| formula | space group | case | method | magnetic-ion share of the DMFT DOS at the gap edge where that share is smaller (0 if gapless or if a wide band sets the gap) [%] |
|---|---|---|---|---|
| LaCo4Ru | P-6m2 | double counting: fixed, bands: r2scan, kelvin: 600 | r²SCAN+DMFT at 600 K with a fixed double counting | 0.00 |
| TiW2Mn | F-43m | double counting: fixed, bands: r2scan, kelvin: 600 | r²SCAN+DMFT at 600 K with a fixed double counting | 0.00 |
| Na3RuO4 | P2/c | double counting: following, bands: pbesol, kelvin: 600 | PBEsol+DMFT at 600 K | 52 |
| ordered LaFe2Sn0.5Ge1.5 | Amm2 | double counting: fixed, bands: pbesol, kelvin: 600 | PBEsol+DMFT at 600 K with a fixed double counting | 0.00 |
| VRu3Ge2 | P4/nmm | double counting: fixed, bands: r2scan, kelvin: 600 | r²SCAN+DMFT at 600 K with a fixed double counting | 0.00 |
| CaLaNi6Cu4 | P6/mmm | double counting: fixed, kelvin: 600 | PBEsol+DMFT at 600 K with a fixed double counting | 0.00 |
| PdVSe4 | P6_3/mmc | double counting: fixed, bands: r2scan, kelvin: 600 | r²SCAN+DMFT at 600 K with a fixed double counting | 0.00 |
| Lu3Co4Tl3 | Cmmm | double counting: fixed, kelvin: 600 | PBEsol+DMFT at 600 K with a fixed double counting | 0.00 |